Computed values

Task: estimate the HSE06 hybrid DFT result for Ga5AlP2As4 [R3].
Answer: formation energy -0.50 eV per atom